Calculations on SrMg2In6 (Immm) with DFT-r2SCAN yield a resistivity times mean free path along worst axis of 36.6 ×10⁻¹⁶ Ω m².

With DFT-r2SCAN, we obtain for Ag3Ni2O4 (No. 194) a resistivity times mean free path along worst axis of 98.6 ×10⁻¹⁶ Ω m² and a spin polarisation of current of 19 %.

With DFT-r2SCAN, we obtain for Ti2MnGa2 (P4/mbm) a resistivity times mean free path along worst axis of 21.5 ×10⁻¹⁶ Ω m² and a spin polarisation of current of 5 %.

Calculations on delafossite TlYbSe2 with r²SCAN+rVV10 yield a resistivity times mean free path along worst axis of 172 ×10⁻¹⁶ Ω m².

Calculations on Y6Si2PSe3 (No. 12) with DFT-r2SCAN yield a resistivity times mean free path along worst axis of 48.0 ×10⁻¹⁶ Ω m².

With DFT-r2SCAN, we obtain for YNi4Ga8 (No. 139) a resistivity times mean free path along worst axis of 16.8 ×10⁻¹⁶ Ω m².

Calculations on Ti4NbIr3 (No. 47) with DFT-r2SCAN yield a resistivity times mean free path along worst axis of 29.4 ×10⁻¹⁶ Ω m².

With DFT-r2SCAN, we obtain for LaNi2RuB (No. 123) a resistivity times mean free path along worst axis of 42.4 ×10⁻¹⁶ Ω m².

With DFT-r2SCAN, we obtain for Rh4Ge3As (No. 6) a resistivity times mean free path along worst axis of 76.4 ×10⁻¹⁶ Ω m².

Calculations on Nb6MoCo (No. 139) with DFT-r2SCAN yield a resistivity times mean free path along worst axis of 14.5 ×10⁻¹⁶ Ω m² and a spin polarisation of current of -27 %.

Calculations on HfMo2 (No. 194) with DFT-r2SCAN yield a resistivity times mean free path along worst axis of 17.2 ×10⁻¹⁶ Ω m².

With DFT-r2SCAN, we obtain for V3Co4Zn (P4/mmm) a resistivity times mean free path along worst axis of 23.9 ×10⁻¹⁶ Ω m² and a spin polarisation of current of 91 %.